First-principles data

LiMg2SbP (space group Immm) / rev-vdW-DF2 / ρ: 3.00 g/cm3 / energy relative to competing phases: 124 meV per atom / density of states at the Fermi energy: 0.10 per eV per atom
NiTi2O5 (space group Cmcm) / r²SCAN+U / ρ: 4.29 g/cm3 / energy relative to competing phases: 34 meV per atom